First-principles data

PBE+D3(BJ) run on InSn3 [I4/mmm] (remark: doubtful) finished: ΔH_mix from the I4/mmm end members In and Sn = -2.580 meV atom⁻¹